DFT results

r2SCAN+rVV10 predicts that the reaction SiH2Cl2(g) → SiHCl2* + H* (dissociative adsorption) at two top atoms that face each other across a trough (bare Si and bare Si) on otherwise H-terminated Si(110) (1.25 nm² cell) has a r(Si-Si), bond formed, in the product geometry of 2.36 Å and a H-Si internuclear distance across the new bond in the optimized product structure of 1.49 Å.